First-principles data

When Au (Fm-3m) is measured, the shear modulus is 28 GPa (fcc, 293 K), the Young's modulus is 79 GPa (fcc), the C11 is 186 GPa (fcc, single crystal, 298 K), the C12 is 157 GPa (fcc) and the C44 is 42 GPa (fcc). face-centered cubic Au was studied in r2SCAN+rVV10, where its near-Fermi-level density of states (DOS, window half-width ≈ 0.4 eV) equals 0.286 states/eV per atom, its G_VRH equals 21.99 GPa, its isotropic Young's modulus in the Voigt–Reuss–Hill (VRH) scheme equals 63.23 GPa, its elastic tensor component C11 equals 185.3 GPa, its elastic tensor component C12 equals 160.1 GPa and its elastic tensor component C44 equals 31.93 GPa.
Cd substituting for In in rock-salt InP (Fm-3m) (1 in 16) was studied in r²SCAN (remark: doubtful), where its near-Fermi-level density of states (DOS, window half-width ≈ 0.4 eV) equals 0.452 states/eV per atom.
Within PBE, Al substituting for C in Ge2SiC (Pmm2) (1 in 8) is found to have a near-Fermi-level density of states (DOS, window half-width ≈ 0.4 eV) of 0.180 states/eV per atom.
Al4 Ir1 Pt2 (Cm, no. 8) was studied in LDA, where its near-Fermi-level density of states (DOS, window half-width ≈ 0.4 eV) equals 0.420 states/eV per atom.
Hf_Ti in Ti1 W1 (Cmmm, no. 65) (6.25% Hf doping) was studied in PBEsol, where its near-Fermi-level density of states (DOS, window half-width ≈ 0.4 eV) equals 1.182 states/eV per atom.
A neutral N interstitial in Rh (Fm-3m) (27-atom cell) was studied in r²SCAN, where its near-Fermi-level density of states (DOS, window half-width ≈ 0.4 eV) equals 1.315 states/eV per atom.
Se4 Ta1 Zr1 (C2/c, no. 15) was studied in LDA, where its near-Fermi-level density of states (DOS, window half-width ≈ 0.4 eV) equals 0.418 states/eV per atom.
Ta_V in As2 C1 Ca3 V1 (P-6m2, no. 187) (1 in every 4 substituted) was studied in PBE, where its near-Fermi-level density of states (DOS, window half-width ≈ 0.4 eV) equals 0.631 states/eV per atom, its DOS spin polarization near EF equals 15.41 %, its net spin magnetization integrated over the cell equals 7.192 Bohr magnetons and its largest atomic spin magnetic moment equals 2.430 Bohr magnetons.